Simulation summary

Task: estimate the r2SCAN, of the electrons alone, at long wavelengths result for KMgAlF6 (space group Imma).
Answer: optical anisotropy Δn 0.006 and refractive index 1.361

Task: estimate the r²SCAN result for Cl4 In1 K1 (space group Pnma, orthorhombic) (without spin polarization).
Answer: heat of formation -1.68 eV/atom

Q: What does r2SCAN+U give for Co1 Mn1 Ni2 O6 (space group R3, rhombohedral)?
A: The atomic volume is 9.3 Å^3/atom.

Q: What does r²SCAN give for Cd(SCN)$_{2}$ (cadmium dithiocyanate) (space group C2/m, monoclinic)?
A: The heat of formation is 0.06 eV/atom.
In experiments on Cd(SCN)2 (phase not stated), the formation enthalpy is 12.43 kcal/mol (298 K).

Q: What does r²SCAN give for Au1 Be2 Ta2 (space group Cmmm, orthorhombic)?
A: The net magnetization is 0.00 μ_B/atom.

Task: estimate the r2SCAN, of the electrons alone, at long wavelengths result for Al2 F8 Mg1 (space group C222, orthorhombic).
Answer: optical anisotropy Δn 0.008 and refractive index 1.323

Task: estimate the r²SCAN result for As2 Ca1 Pt2 Zr1 (space group P6$_{3}$/mmc, hexagonal).
Answer: ⟨ε$_{2}$^inter⟩ (λ = 800–2500 nm) 19.2, average C$_{abs}$/V of a small sphere in water (λ = 700–1350 nm) 9.6 μm² per μm³ and average C$_{abs}$/V of a small sphere in water (λ = 400–700 nm) 10.7 μm² per μm³

Q: What does r2SCAN+rVV10 give for Ga1 Ge1 S1 (space group R-3m, rhombohedral)?
A: The theoretical density is 4.36 g cm⁻³, the energy relative to competing phases is 50 meV atom⁻¹ and the cohesive energy E$_{c}$ is 3.86 eV/atom.